Computed values

[GFN1-xTB (tight binding)] ordered Si0.5Ge0.5 [P3m1], +1.5% equibiaxial strain in (0001): min. optical phonon freq. at Γ (imag. as negative) = 58.39 1/cm